A surface Ta atom (bonded to 5 N, and to O of the adsorbate; 0.4 Å below the adsorbate-free surface's top heavy atom) beside reacted SiMe3(OMe) (split into C3H9Si (on N) and CH3O (on Ta)) on TaN(100) (cubic, clean, distorted) (0.65 nm⁻² coverage) was studied in RPBE ΔSCF on r²SCAN+rVV10 geometries (remark: its lab check passed, but had no case like this; the thin slab distorts; the surface is metastable, as it has a lower form; the slab is probably too thin, so it may be 0.4 eV off; other products may be lower), where its core-level Ta 4f7/2 binding-energy shift (relative to the substrate's own line) equals 0.14 eV.